Simulation summary

As dangling bond (backed by two Ga and one Al) with added NH2 near the interface of Al2O3 on As-terminated GaAs(001), GaAs side of interface 2 with Al$_{2}$O$_{3}$ (lower GaAs(001) face, As-terminated), distance 1.0 Å; HSE06 hybrid DFT (remark: one site in one model; the site was built around H, so may be tight; a lower structure may be missing; the passivant also bonds to other atoms; includes a wider rearrangement of the stack; not checked against measurements); E$_{b}$ (positive if bound) relative to an isolated NH$_{2}$ radical at fixed charge +1: 0.14 eV